Formula	Symmetry	Method	Calculated min. direct gap [eV]
Cu2ScAlO4	P-3m1	GW (G0W0 from PBE)	3.420
Sr2ZrSnO6	Amm2	PBEsol	2.670